Calculated properties

According to BEEF-vdW on rev-vdW-DF2 geometries, an ordered monolayer of the thiol C6H6S (R-SH → RS* + ½ H2, R = phenyl) on pristine W(110) (4.04 × 10¹⁴ molecules/cm², 2 per cell) (remark: this kind of calculation missed its lab check; such changes were mostly too negative) has a change in work function on coating of -1.81 eV.
According to rev-vdW-DF2, an ordered monolayer of the phosphonic acid C18H39O3P (R-PO(OH)2 → RPO3* + H2, R = octadecyl) on pristine Mo(110) (4.09 × 10¹⁴ molecules/cm², 2 per cell) (remark: this kind of calculation missed its lab check; such changes were mostly too negative) has a change in work function on coating of -1.54 eV.